Calculated properties

We ran DFT-r2SCAN on Y4CoPd3 in P4/mmm and found that its E_f is -0.69 eV/atom.